First-principles data

r2SCAN run on La2Ru2Ga2C (C2/m) finished: bulk modulus = 79 GPa
r2SCAN run on CuPdRhSe4 (Imma) finished: absorption of a small sphere in water (400 to 700 nm) = 15 μm²/μm³, absorption of a small sphere in water (700 to 1350 nm) = 4.1 μm²/μm³
HSE06 run on C12H14Br2N2Zn (C2/c) finished: theoretical band gap = 4.93 eV
r2SCAN+rVV10 run on Ag₂BaS₂ (I4₁/amd) finished: mean Bader charge (Ag) = 0.28 e, mean Bader charge (Ba) = 1.49 e, mean Bader charge (S) = -1.02 e